* TiVNb₂O₈ [Immm]: PBEsol compression modulus 229 GPa
* LiSrCuF₆ [P312], +1.5% uniaxial strain along [1-100]: HSE06 (remark: without LO-TO splitting) highest phonon wavenumber at q = 0 (without LO–TO splitting) 524 1/cm